CrReB<sub>2</sub> in Amm2; OFR2; computed band-gap energy: 0.00 eV
RhW<sub>3</sub> in Pm-3n; HSE; Poisson's ratio (Voigt–Reuss–Hill average): 0.308; v<sub>L</sub> (polycrystal): 5.343 km s⁻¹; isotropic aggregate V<sub>S</sub>: 2.813 km s⁻¹; Debye temperature Θ<sub>D</sub> from the average sound velocity: 377.4 K
GaIn<sub>2</sub>SbAs<sub>2</sub> in I-4m2; r²SCAN; volumetric mass density: 5.526 g cm⁻³; average distance from each atom to its closest neighbor: 2.610 Å; a-axis length: 4.320 Å; c-axis lattice parameter: 18.39 Å; avg. NN distance at the Sb site (4 neighbors): 2.779 Å
ordered WS<sub>1.25</sub>Se<sub>0.75</sub> in P3m1; HSE06+D3(BJ); E<sub>form</sub>: -0.87 eV per atom
AlGaMgSeS<sub>2</sub>Te in P1; HSE; computed smallest direct gap: 3.021 eV
Ta<sub>3</sub>Si<sub>2</sub> in P4/mbm; r2SCAN+D3(BJ); volume per atom: 15.4 Å^3/atom
NaCsTe in P-6m2; HSE (remark: without LO-TO splitting); ω<sub>max</sub>(Γ): 181 cm⁻¹
HfAlC2 in P4/mmm; r²SCAN (remark: without LO-TO splitting); ω<sub>max</sub>(Γ): 664 cm⁻¹
Ta<sub>4</sub>CN in I-4m2; r2SCAN+rVV10; electronic density of states near the Fermi level (within about 0.2 eV): 0.713 states/eV per atom
RhZn<sub>6</sub>Ti in Fm-3m; PET-OMat-S (machine-learned potential); v<sub>L</sub> (polycrystal): 4.733 km s⁻¹; isotropic aggregate V<sub>S</sub>: 2.208 km s⁻¹; Debye temperature Θ<sub>D</sub> from the average sound velocity: 303.0 K
Ru<sub>3</sub>ZrSi<sub>2</sub> in P6/mmm; HISS; lowest zone-center optical phonon frequency (negative if imaginary): 40.02 cm⁻¹
CaMnTe2O8 in C2/m; SCAN+rVV10; E<sub>form</sub>: -1.63 eV per atom
SrB<sub>2</sub>SiO<sub>6</sub> in R-3; GGA-PBEsol; Hill-averaged shear modulus G<sub>H</sub>: 67.37 GPa; modulus of elasticity (Hill average): 173.8 GPa; elastic constant C<sub>11</sub>: 346.7 GPa; elastic constant C<sub>12</sub>: 85.02 GPa; elastic constant C<sub>13</sub>: 85.73 GPa
TlSeO<sub>3</sub>F in P2<sub>1</sub>/m; r²SCAN; volume per atom: 16.2 Å^3/atom
BiCa<sub>2</sub>SbO<sub>6</sub> in C2/m, on the lattice of Ca2InSbO6; Hartree-Fock+SOC (remark: without LO-TO splitting); ω<sub>max</sub>(Γ): 893 cm⁻¹
Sc<sub>2</sub>LaH<sub>3</sub>At<sub>6</sub> in Cm, on the lattice of LaSc2F3At6; r2SCAN+D3(BJ); average distance from each atom to its closest neighbor: 2.656 Å; avg. NN distance at the H site (3 neighbors): 2.356 Å
scheelite-type LuVO4 in I41/a, +2.4% biaxial strain in the (110) plane, other dimensions held; r²SCAN; average distance from each atom to its closest neighbor: 1.829 Å; shortest V–X distance (X in the first shell): 1.729 Å; longest V bond length in the first coordination shell: 1.738 Å
ordered Pt<sub>3</sub>Te<sub>1.5</sub>Se<sub>0.5</sub> in R3; rev-vdW-DF2; E<sub>form</sub>: -0.14 eV per atom
BeCd2S2Se in Imm2; vdW-DF2 (remark: without LO-TO splitting); ω<sub>max</sub>(Γ): 461 cm⁻¹
AlN, +0.5% uniaxial strain along [0001]; revTPSS; computed band-gap energy: 4.11 eV [measured: unstrained AlN (2H, P63mc): band gap 6.2 eV (direct)]
Ra<sub>2</sub>Ba<sub>4</sub>As<sub>3</sub>I<sub>3</sub> in P-1; HSE; volume per atom: 43.5 Å^3/atom
CsScSeTe in R3m; GGA-PBEsol; lowest zone-center optical phonon frequency (negative if imaginary): 57.34 cm⁻¹
Co<sub>6</sub>Ti<sub>4</sub>ZrLu in I4/mmm; GGA-PBEsol; computed band-gap energy: 0.00 eV
SbGaS<sub>3</sub> in R3c; GGA-PBEsol; computed band-gap energy: 0.74 eV